Computed values

When MgCu2 on 4H-SiC(0001) is calculated with r2SCAN meta-GGA, the interface energy is 1.57 J m⁻².
We ran HSE06 hybrid DFT on NiSi(100)/Si(111) interface with Ru substituted for Ni (1.3 × 10¹⁴ atoms per square centimeter) (remark: the contact is strongly strained; an idealized interface; the same calculation in r2SCAN failed its lab check) and found that its total energy with the impurity replacing Ni in the first atomic layer of NiSi minus that with it at the main interface site is 0.00 eV and its relative energy (Ni site in bulk-like NiSi vs. main interface site) is 0.35 eV.